DFT results

HISS run on 4H-CSi, chlorine–carbon complex (Cl_C–C_Si), at the h site of C and the k site of Si, spin moment 0 μB in charge state +1 and 1 μB in charge state 0 (remark: such values missed their lab check) finished: Franck–Condon energy EFC in final charge state +1, from the ground-state geometry of initial charge state 0 = 0.82 eV, dimensionless Huang–Rhys coupling constant S for the defect relaxing in charge state +1 from its charge 0 geometry = 15, effective phonon energy at charge +1, +1/0 configuration coordinate = 53 meV, Franck–Condon energy EFC in final charge state 0, from the ground-state geometry of initial charge state +1 = 0.66 eV, dimensionless Huang–Rhys coupling constant S for the defect relaxing in charge state 0 from its charge +1 geometry = 12, effective phonon energy at charge 0, +1/0 configuration coordinate = 49 meV